NiCo3Si8 (Cmmm), neutral Ni on the Co site (site 1 of 2), 24 atoms/cell / LDA / electronic density of states near the Fermi level (within about 0.4 eV): 0.216 states/eV per atom
VRb4S4 (P-43m), neutral S self-interstitial, 36 atoms/cell / PBE / electronic density of states near the Fermi level (within about 0.4 eV): 0.296 states/eV per atom / DOS spin polarization near EF: 61.66 % / M_tot per cell: 1.999 Bohr magnetons / largest single-site spin moment (m_max): 0.834 Bohr magnetons
ordered W0.5Mo0.5N (Imm2) / PBE / electronic density of states near the Fermi level (within about 0.4 eV): 0.550 states/eV per atom
face-centered cubic Pd, substitutional Ag dopant, 1 out of 27 / PBE (remark: doubtful) / electronic density of states near the Fermi level (within about 0.4 eV): 1.571 states/eV per atom
PdPtSi (P31m), neutral Si vacancy (next to 6 Pd and 3 Pt), 27 atoms/cell / LDA / electronic density of states near the Fermi level (within about 0.4 eV): 0.357 states/eV per atom
AlB2-type YB2 (P6/mmm) / PBEsol / electronic density of states near the Fermi level (within about 0.4 eV): 0.344 states/eV per atom
CrTaN2 (P-6) / r²SCAN / electronic density of states near the Fermi level (within about 0.4 eV): 0.292 states/eV per atom / DOS spin polarization near EF: 51.45 % / largest single-site spin moment (m_max): 1.855 Bohr magnetons
HfZrW4 (F-43m), Cr substituting for W, 1 in 16 / PBEsol / electronic density of states near the Fermi level (within about 0.4 eV): 0.503 states/eV per atom
A15 GaNb3, Al-on-Ga substitution, Al doping level: 12.5% / PBEsol / electronic density of states near the Fermi level (within about 0.4 eV): 1.254 states/eV per atom
WSi3C4 (P3m1), Al-on-Si substitution (site 3 of 6), Al doping level: 16.7% / r²SCAN / electronic density of states near the Fermi level (within about 0.4 eV): 0.261 states/eV per atom
W2TiHfO8 (P1) / LDA / electronic density of states near the Fermi level (within about 0.4 eV): 0.456 states/eV per atom
NbVS4 (P-6m2), Co-on-vanadium substitution, 1 out of 4 / PBE+D3(BJ) / electronic density of states near the Fermi level (within about 0.4 eV): 0.570 states/eV per atom
B3N2P (P3m1), neutral B vacancy (next to 3 N), 24 atoms/cell / PBEsol / electronic density of states near the Fermi level (within about 0.4 eV): 0.186 states/eV per atom
PtNiAs4 (P2_1/c), Sn-on-As substitution (next to 1 As, 2 Ni and 1 Pt), 1 out of 16 / r²SCAN / electronic density of states near the Fermi level (within about 0.4 eV): 0.233 states/eV per atom
NbZrC2 (R-3m), Mn-on-Nb substitution, 1 out of 7 / LDA / electronic density of states near the Fermi level (within about 0.4 eV): 0.327 states/eV per atom / DOS spin polarization near EF: -6.27 % / M_tot per cell: 1.846 Bohr magnetons / largest single-site spin moment (m_max): 1.990 Bohr magnetons
PbSiSe3 (R3m), Ga-on-Pb substitution, Ga doping level: 14.3% / LDA / electronic density of states near the Fermi level (within about 0.4 eV): 0.158 states/eV per atom
Nb2CuAl (Pmmm), Zn substituting for Cu, under +1% of biaxial strain in the (001) plane ({100} on the underlying tetragonal axes), 25% Zn / WC / electronic density of states near the Fermi level (within about 0.4 eV): 0.613 states/eV per atom
MoW2N3 (Cm) / r2SCAN+D3(BJ) / electronic density of states near the Fermi level (within about 0.4 eV): 0.505 states/eV per atom
B2 RhAl (Pm-3m), Ga substituting for Rh, 1 in 16 / PBE / electronic density of states near the Fermi level (within about 0.4 eV): 0.374 states/eV per atom
WGeSi (C2/m) / PBE / electronic density of states near the Fermi level (within about 0.4 eV): 0.198 states/eV per atom
ordered SnS1.25Te0.75 (Cm) / PBE / electronic density of states near the Fermi level (within about 0.4 eV): 0.247 states/eV per atom
Al8Cu2RhCo (P422) / optB88-vdW / electronic density of states near the Fermi level (within about 0.4 eV): 0.458 states/eV per atom
TaSnTiS6 (P3m1), neutral Ti vacancy, 36 atoms/cell / PBEsol / electronic density of states near the Fermi level (within about 0.4 eV): 0.387 states/eV per atom
Pt6GeGaSi (P-6) / optB88-vdW / electronic density of states near the Fermi level (within about 0.4 eV): 0.387 states/eV per atom
PtTaS3Se (P3m1) / PW91 / electronic density of states near the Fermi level (within about 0.4 eV): 0.295 states/eV per atom
Ti3Se4 (P6_3/m), S-on-Se substitution (4-fold site), 1 out of 16 / r²SCAN / electronic density of states near the Fermi level (within about 0.4 eV): 0.595 states/eV per atom
AuPd (R-3m), neutral Au vacancy, biaxially strained by +0.8% in the (0001) plane ({111} in cubic notation), cell of 32 atoms / r²SCAN / electronic density of states near the Fermi level (within about 0.4 eV): 0.631 states/eV per atom
Ti2CN (R-3m) / RPBE / electronic density of states near the Fermi level (within about 0.4 eV): 0.336 states/eV per atom
C14 Mg2Ca, Hf-on-Ca substitution, 1 out of 12 / PBEsol / electronic density of states near the Fermi level (within about 0.4 eV): 0.720 states/eV per atom
TaMoN2 (P63/mmc), neutral Ta-on-Mo antisite, 32-atom cell / r²SCAN / electronic density of states near the Fermi level (within about 0.4 eV): 0.264 states/eV per atom
MoReO6 (P4mm), vanadium-on-Mo substitution, 1 out of 4 / PBEsol / electronic density of states near the Fermi level (within about 0.4 eV): 0.170 states/eV per atom
delta′-Ti2N, P-on-N substitution, 1 out of 10 / PBEsol / electronic density of states near the Fermi level (within about 0.4 eV): 0.509 states/eV per atom